[r2SCAN] Ti₂Mn₂CoIrSi₂(1 0 1) [P4̄m2, tetragonal], terminated by 2 Ti over CoIr, from the bulk band edges: electron affinity (EA) = 3.06 eV
[r2SCAN+rVV10] PbₓZn₁₋ₓTe (x = 0.733) [Fm3̄m, cubic], random alloy (remark: The cell didn't keep the structure that is given, since its atoms moved up to 1.1 Å from their sites, so its values are those of a distorted form): mean bond length dav(Pb–Te) = 3.26 angstrom, mean bond length dav(Zn–Te) = 3.15 angstrom
[RPA+ on r2SCAN's orbitals] 4H-carborundum, migration of the hafnium interstitial, charge state 0 (remark: The lowest form's or the saddle's largest moves, in the smaller cell and then in HSE06, add up to over 0.8 Å, so HSE06's value is less sure; this method missed its lab check): (0 0 1) in-plane migration barrier = 1.75 eV
[r2SCAN] Mg₂HgCdS₄(1 0 2) [I4̄2m, tetragonal], terminated by Mg₂HgCdS₄ over Mg₂HgCdS₄: specific surface energy = 0.51 J m-2
[r2SCAN] Pt₃Sb(1 1 2) [I4/mmm, tetragonal], terminated by 2 Pt over Pt and, on the other side, terminated by Pt over Sb: average surface formation energy = 1.15 J m-2, mean tensile surface stress averaged over in-plane directions = 2.6 N/m
[r2SCAN with HSE06 band edges] LaY₃O₆ [C2, monoclinic], Hᵢ center, in the growth limit that most favours this defect (remark: further charges may be stable): E_f(q = +1, EF = E_VBM) = -1.96 eV, E_f(q = -1, EF = E_VBM) = 4.38 eV
[HSE06] C₈H₄F₃N [P2₁/c, monoclinic], Va_N center: trap level Et − Ev (1+/0) = 1.03 eV, trap depth Ec − Et (1+/0) = 3.74 eV, trap level Et − Ev (0/1−) = 4.57 eV, trap depth Ec − Et (0/1−) = 0.20 eV
[r2SCAN+rVV10] La₄B₄Br₅(0 0 1) [C2/m, monoclinic], terminated by half a layer of Br over Br and La: work function Φ = 3.67 eV
[HSE06] hafnium(IV) oxide (HfO₂) [Pca2₁, orthorhombic], Oᵢ–Ti_Hf pair: metastable trap level Et − Ev (1−/2−) = 1.82 eV, metastable trap depth Ec − Et (1−/2−) = 4.27 eV, metastable trap level Et − Ev (4−/5−) = 5.96 eV, metastable trap depth Ec − Et (4−/5−) = 0.12 eV
[r2SCAN+U] perovskite sodium uranate(V), (1 0 0) face, terminated by 2 O over NaO: outward displacement of the outermost O atoms relative to the slab centre = -0.26 angstrom
[r2SCAN+rVV10] Mg₂SnSiAs₄(0 0 1) [I4̄, tetragonal], terminated by half a layer of As over MgSi, from the bulk band edges: electron affinity (EA) = 4.03 eV
[r2SCAN+U] Ca3Cr3(PO4)4 [P-1], (100) surface, ending in Ca over O, from the bulk band edges: electron affinity (EA) = 0.92 eV
[r2SCAN] Cu2As [P4/nmm], (100) surface, ending in Cu2As over Cu2As: work function Φ = 4.93 eV
[HSE06] KTb₂CuS₄(0 1 1) [Cmcm, orthorhombic], terminated by S over K and Tb, from the bulk band edges (remark: 4f levels left out): ionisation energy = 4.69 eV
[r2SCAN with HSE06 band edges] Ca₃Ti₂O₇ [Cmc2₁, orthorhombic], Va_O center, Wyckoff position 4a (0, 0.32, 0.55) (remark: further charges may be stable): trap level Et − Ev (2+/1+) = 4.05 eV, trap depth Ec − Et (2+/1+) = 0.01 eV, trap level Et − Ev (1+/0) = 4.06 eV, trap depth Ec − Et (1+/0) = 0.00 eV
[r2SCAN with HSE06 band edges] ZnWN2 [P63/mmc], Re on W's site (remark: further charges may be stable): trap level Et − Ev (1+/0) = 0.95 eV, trap depth Ec − Et (1+/0) = 0.01 eV